Within MACE-MPA-0 (machine-learned potential), tetragonal barium bismuth nitride Ba6Bi3N2 (I4/mmm, tetragonal) is found to have a lowest zone-centre optic mode frequency (negative when imaginary) of 22.47 cm^-1.
tetragonal Ta-Pd-Bi compound TaPd6Bi (P4/mmm, tetragonal) was studied in SevenNet-0 (machine-learned potential), where its lowest zone-centre optic mode frequency (negative when imaginary) equals 43.43 cm^-1.
Within PET-OMAD-S (machine-learned potential), In4GaScSb6 (Pmm2) is found to have a lowest zone-centre optic mode frequency (negative when imaginary) of 27.83 cm^-1.
Within PET-OMat-S (machine-learned potential), rhombohedral Mn4GeTe5 (R-3m, rhombohedral) (remark: not the ground state) is found to have a lowest zone-centre optic mode frequency (negative when imaginary) of 35.39 cm^-1.
trigonal Sc2O2Se (P-3m1, trigonal) was studied in SevenNet-l3i5 (machine-learned potential), where its lowest zone-centre optic mode frequency (negative when imaginary) equals 113.9 cm^-1.
orthorhombic Au-Ga-Al compound Au2GaAl2 (Cmc21, orthorhombic) was studied in SevenNet-l3i5 (machine-learned potential) (remark: doubtful: it relaxed to a cell whose proportions differ from the given one's by over 8%), where its lowest zone-centre optic mode frequency (negative when imaginary) equals 23.36 cm^-1.
Within SevenNet-l3i5 (machine-learned potential), monoclinic Fe-Co-Ni compound FeCo4Ni8 (C2/m, monoclinic) is found to have a lowest zone-centre optic mode frequency (negative when imaginary) of 94.32 cm^-1.
monoclinic C2H4N4 (P21/c, monoclinic) (pressurized to 1.5 GPa) was studied in CHGNet 0.3.0+D3(BJ) (machine-learned potential), where its lowest zone-centre optic mode frequency (negative when imaginary) equals 43.29 cm^-1.
Within PBEsol, rhombohedral sodium mercury phosphide Na4HgP2 (R-3m, rhombohedral) (under uniaxial strain of +1.5% in the [0001] direction) is found to have a lowest zone-centre optic mode frequency (negative when imaginary) of 51.05 cm^-1.
α-Mg2V2O7 (P21/c, monoclinic) (uniaxial strain ∥ [010]: -3%, transverse dimensions constant) was studied in HSE06, where its lowest zone-centre optic mode frequency (negative when imaginary) equals 117.4 cm^-1.
ZrNbV4 (Cm) was studied in PET-OMAD-S (machine-learned potential), where its lowest zone-centre optic mode frequency (negative when imaginary) equals 88.62 cm^-1.
Within r2SCAN, SrVNiAs2 (I-4m2) is found to have a lowest zone-centre optic mode frequency (negative when imaginary) of 91.62 cm^-1.
cubic V-Mo compound VMo3 (Fm-3m, cubic) was studied in PBEsol, where its lowest zone-centre optic mode frequency (negative when imaginary) equals 224.7 cm^-1, its reflectance R at λ = 589 nm equals 57.25 % and its real part of the complex refractive index at 193 nm equals 0.733.
tetragonal Sc5PSe4 (I4/m, tetragonal) was studied in SevenNet-l3i5 (machine-learned potential), where its lowest zone-centre optic mode frequency (negative when imaginary) equals 73.84 cm^-1.
tetragonal Nb-Pt-Zn compound NbPt5Zn2 (I4/mmm, tetragonal) was studied in PET-OMAD-S (machine-learned potential), where its lowest zone-centre optic mode frequency (negative when imaginary) equals 83.70 cm^-1.
Within MACE-MPA-0 (machine-learned potential), PbSrCrSnO6 (F-43m) is found to have a lowest zone-centre optic mode frequency (negative when imaginary) of -165.3 cm^-1.
Within LDA, tetragonal potassium nickel telluride KNi2Te2 (I4/mmm, tetragonal) is found to have a lowest zone-centre optic mode frequency (negative when imaginary) of 18.33 cm^-1.
Sc6Ru3Rh2 (Immm) was studied in PET-OMat-S (machine-learned potential), where its lowest zone-centre optic mode frequency (negative when imaginary) equals 85.21 cm^-1.
Within PET-OMat-S (machine-learned potential), Sc4Pt2PdLi (R-3m) is found to have a lowest zone-centre optic mode frequency (negative when imaginary) of 63.26 cm^-1.
Within PBEsol, KNa2AsO4 (I-42m) is found to have a lowest zone-centre optic mode frequency (negative when imaginary) of 108.8 cm^-1.
Within PBEsol, MnAuPd (I4mm) (remark: not the ground state) is found to have a lowest zone-centre optic mode frequency (negative when imaginary) of 134.2 cm^-1.
Within PET-OMat-S (machine-learned potential), tetragonal Rh-Pt-Cu compound RhPt5Cu4 (P4/mmm, tetragonal) is found to have a lowest zone-centre optic mode frequency (negative when imaginary) of 37.64 cm^-1.
Within SevenNet-l3i5 (machine-learned potential), orthorhombic W-Ni-Ga compound WNiGa (Cmmm, orthorhombic) (remark: doubtful: it relaxed to a cell whose proportions differ from the given one's by over 8%) is found to have a lowest zone-centre optic mode frequency (negative when imaginary) of 80.18 cm^-1.
Within PBEsol, Ni2AuCuSn4 (P-3m1) is found to have a lowest zone-centre optic mode frequency (negative when imaginary) of 68.35 cm^-1.
cubic Mg2SiO4 (Fd-3m, cubic) was studied in PBEsol, where its lowest zone-centre optic mode frequency (negative when imaginary) equals 201.9 cm^-1, its mean electronic dielectric constant ε_∞ equals 3.059, its orientationally averaged refractive index in the long-wavelength limit equals 1.749 and its birefringence (n_e − n_o) equals 0.000. As measured, Mg2SiO4 (forsterite) has a refractive index of 1.67 (at 589 nm, single value for birefringent crystal). As measured, Mg2SiO4 (forsterite, Pnma) has a size of the birefringence of 0.035 (at 589 nm, gamma minus alpha).
Within SevenNet-l3i5 (machine-learned potential), tetragonal Co-Ni-Ga compound CoNi2Ga (P4/mmm, tetragonal) (-2% (001) biaxial strain) is found to have a lowest zone-centre optic mode frequency (negative when imaginary) of 143.1 cm^-1.
rhombohedral barium strontium zirconium oxide BaSrZr2O6 (R3m, rhombohedral) was studied in r2SCAN, where its lowest zone-centre optic mode frequency (negative when imaginary) equals -136.6 cm^-1.
CdMg3Te4 (Pmm2) was studied in PBEsol, where its lowest zone-centre optic mode frequency (negative when imaginary) equals 35.79 cm^-1, its mean electronic dielectric constant ε_∞ equals 6.225, its strong-absorption onset (α = 10 μm⁻¹) equals 2.793 eV, its reflectance R at λ = 589 nm equals 24.66 %, its real part of the complex refractive index at 589 nm equals 2.959 and its extinction coefficient k at 589 nm equals 0.192.
Within PET-OMat-S (machine-learned potential), monoclinic Ni-Cu-Sn compound NiCuSn2 (P21/m, monoclinic) is found to have a lowest zone-centre optic mode frequency (negative when imaginary) of 56.79 cm^-1.
NaLi2AcP2 (P-3m1) was studied in PBEsol, where its lowest zone-centre optic mode frequency (negative when imaginary) equals 100.6 cm^-1.
orthorhombic cadmium lead bismuth antimonide CdPbBiSb (I212121, orthorhombic) was studied in PET-OMat-S (machine-learned potential), where its lowest zone-centre optic mode frequency (negative when imaginary) equals 21.39 cm^-1.
Within PET-MAD-S 1.6 (machine-learned potential), hexagonal hafnium cadmium carbide Hf3CdC2 (P63/mmc, hexagonal) is found to have a lowest zone-centre optic mode frequency (negative when imaginary) of 24.87 cm^-1.